formula & theory & remark & result \\
\hline
(ZrO2)0.5(SiO2)0.44(HfO2)0.06 glass & DFT-r2SCAN & a learned potential made the glass & total dielectric constant (electronic + ionic) 12.3 \\
(HfO2)0.63(La2O3)0.26(Ta2O5)0.11 glass & r2SCAN+rVV10 & a learned potential made the glass & mass density 8.026 g cm⁻³; elastic modulus 111 GPa; cation coordination number (mean) 6.64; average bond length 2.257 Å; formation energy per atom (E_form) -3.67 eV per atom \\
Si0.7B0.16Al0.14O0.553N0.865 glass & DFT-r2SCAN & a learned potential made the glass & total dielectric constant (electronic + ionic) 6.76 \\
(Ga2O3)0.235(ZnO)0.42(GeO2)0.346 glass & r2SCAN+rVV10 & a learned potential made the glass & mass density 4.946 g cm⁻³; elastic modulus 83.6 GPa; cation coordination number (mean) 4.38; average bond length 1.892 Å; formation energy per atom (E_form) -1.79 eV per atom \\